compound & space group & functional & remark & result \\
\hline
Rh2Ni3 & R-3m & SevenNet-l3i5 (machine-learned potential) & - & wavenumber of the lowest-lying optical phonon at the Brillouin zone centre (negative if imaginary) 65.24 cm-1 \\
rhombohedral Co4NiCu2 & No. 160 & DFT-PBEsol & - & wavenumber of the lowest-lying optical phonon at the Brillouin zone centre (negative if imaginary) 63.64 cm-1 \\
orthorhombic Mg2Y2Cu & No. 72 & DFT-PBEsol & - & wavenumber of the lowest-lying optical phonon at the Brillouin zone centre (negative if imaginary) 65.69 cm-1 \\
trigonal MgAcReO6 & No. 149 & DFT-PBEsol & - & wavenumber of the lowest-lying optical phonon at the Brillouin zone centre (negative if imaginary) 72.15 cm-1; direction-averaged optical dielectric constant 4.934; orientationally averaged refractive index in the long-wavelength limit 2.221 \\
cubic RhPdNiAl & No. 216 & DFT-PBEsol & - & wavenumber of the lowest-lying optical phonon at the Brillouin zone centre (negative if imaginary) 164.1 cm-1 \\
orthorhombic Rh2CoCu2Al5 & No. 38 & DFT-PBEsol & - & wavenumber of the lowest-lying optical phonon at the Brillouin zone centre (negative if imaginary) 28.27 cm-1 \\
HfZrN2 & Pmmn & DFT-PBEsol & - & wavenumber of the lowest-lying optical phonon at the Brillouin zone centre (negative if imaginary) 140.1 cm-1 \\
hexagonal Mn5Ni & No. 189 & DFT-PBEsol & - & wavenumber of the lowest-lying optical phonon at the Brillouin zone centre (negative if imaginary) 193.8 cm-1 \\
orthorhombic WRh2Co & No. 40 & DFT-PBEsol & - & wavenumber of the lowest-lying optical phonon at the Brillouin zone centre (negative if imaginary) 100.4 cm-1 \\
tetragonal Ti4Co & No. 87 & DFT-PBEsol & - & wavenumber of the lowest-lying optical phonon at the Brillouin zone centre (negative if imaginary) 112.0 cm-1 \\
hexagonal Ta2Fe3Co & No. 194 & EAM (force field) & - & wavenumber of the lowest-lying optical phonon at the Brillouin zone centre (negative if imaginary) 82.70 cm-1 \\
cubic HfAgCuIn & No. 216 & DFT-PBEsol & - & wavenumber of the lowest-lying optical phonon at the Brillouin zone centre (negative if imaginary) 120.2 cm-1 \\
orthorhombic Mg2YNi & No. 63 & DFT-PBEsol & - & wavenumber of the lowest-lying optical phonon at the Brillouin zone centre (negative if imaginary) 88.48 cm-1 \\
orthorhombic RaAg2SnS4 & No. 23 & PET-MAD-S 1.6 (machine-learned potential) & - & wavenumber of the lowest-lying optical phonon at the Brillouin zone centre (negative if imaginary) 37.93 cm-1 \\
rhombohedral VSnO2 & No. 166 & DFT-PBEsol & - & wavenumber of the lowest-lying optical phonon at the Brillouin zone centre (negative if imaginary) 55.37 cm-1 \\
tetragonal Zr2FeIn & No. 123 & DFT (r2SCAN) & doubtful: it relaxed to a cell whose proportions differ from the given one's by over 8% & wavenumber of the lowest-lying optical phonon at the Brillouin zone centre (negative if imaginary) 100.8 cm-1 \\